DFT results

crystal; symmetry; case; functional; result; lab value
La3ScP4; Pm-3m; -; PET-OMAD-S (machine-learned potential); bulk elastic modulus 63 GPa; -
ScGaAlN3; P3m1; -; r²SCAN; "c13 91.99 GPa; c33 541.2 GPa; c44 127.9 GPa; νH 0.241; polycrystalline longitudinal sound velocity 9.143 km s⁻¹; S-wave velocity of the polycrystalline material 5.341 km s⁻¹"; -
cubic SnAg2Pd; Fm-3m; -; LDA; formation energy per atom -0.1 eV per atom; -
beta-carborundum; -; -2.4% strain along the [110] axis, no transverse cell relaxation; PBE0; calculated Eg (direct) 6.449 eV; unstrained SiC (3C, F-43m): smallest direct gap 5.8 eV (X5v-X1c critical point transition, assigned with band calculation, reflectivity)